Computed values

crystal & symmetry & functional & result \\
\hline
LiTaCl$_{6}$ & P$\bar{3}$1m, trigonal & r²SCAN+rVV10 shifted to the HSE06 gap & energy at which direct absorption first reaches 1 per micrometre 3.99 eV; computed absorption onset energy minus bandgap 0.23 eV; energy at which direct absorption first reaches 10 per micrometre 4.25 eV; 589 nm absorption coefficient due to k-conserving transitions 0.00 per μm; limiting efficiency of a 0.5-micrometre-thick solar cell based on the direct absorption spectrum 0.0 % \\
KSc$_{3}$Cr$_{2}$O$_{8}$(OH)$_{6}$ & R$\bar{3}$m, rhombohedral & r2SCAN & cell volume per atom 11.7 Å^3/atom \\